DFT results

- pristine ruthenium (0001) substrate, surface Ru atom (bonded to H and 9 Ru; level with the adsorbate-free surface's top heavy atom; one of 2 alike) beside reacted SiH2(NMe2)2 (split into C4H13N2Si (on Ru) and H (on Ru)), coverage 0.99 per nm²: r²SCAN ΔSCF on r²SCAN+rVV10 geometries (remark: its lab check passed, but had no case like this; other products may be lower) binding energy of the Ru 3d5/2 photoemission line (zero at the Fermi level, calibrated using one measured line) 279.69 eV, XPS chemical shift of Ru 3d5/2 from the substrate component -0.31 eV, initial-state term of ΔE_B(Ru 3d5/2) relative to the substrate line -0.24 eV, Ru 3d5/2 XPS shift due to final-state effects, measured from the substrate's own peak -0.07 eV